{"formula": "second TS in the oxidation of the Si-Si linkage of the Si(SiH3)F2-SiH3 Si cluster by anionic HO2⁻ in aqueous solution", "case": "2 further explicit waters, etchant at 1 mol/L, multistep oxidation; at this point: Si-O forms, Si-Si breaks, O-O breaks and H transfer", "xc": "B3LYP-D4/C-PCM", "Si-Si bond distance (bond to the leaving group) [Å]": 2.466, "unsigned wavenumber of the imaginary mode [cm-1]": 377}
{"formula": "intermediate in the aqueous cleavage of the Si-Si bond of Si(OH)2-Si on an edge of a ten-atom cage cut from silicon and capped with H, as on a (100) face (a cluster model of silicon) by acid hydrolysis with H3O⁺", "case": "3 further explicit waters, etchant at 1 mol/L, direct path with no adduct; at this point: with the bond broken and a new group on the center", "xc": "B3LYP-D4/C-PCM", "Si-Si bond distance (bond to the leaving group) [Å]": 4.069}
{"formula": "intermediate in the aqueous cleavage of the Si-Si bond of Si(OH)3-SiH2BH3⁻ (a cluster model of boron-doped silicon) by water", "case": "3 further explicit waters, in pure water, associative path; at this point: adduct", "xc": "B3LYP-D4/C-PCM", "Si-Si bond distance (bond to the leaving group) [Å]": 2.370}
{"formula": "first transition state in the aqueous oxidation of the Si-Si bond of SiH2(OH)-SiH3 (a cluster model of silicon) by H2O2 with F⁻", "case": "3 further explicit waters, etchant at 1 mol/L, its parts already together, multistep oxidation; at this point: Si-O forms and H transfer", "xc": "B3LYP-D4/C-PCM", "remark": "the vibrations don't confirm a saddle", "Si-Si bond distance (bond to the leaving group) [Å]": 2.350, "unsigned wavenumber of the imaginary mode [cm-1]": 30, "internuclear distance of the nascent Si–O bond [Å]": 2.461, "forming bond–leaving group bond angle [deg]": 82}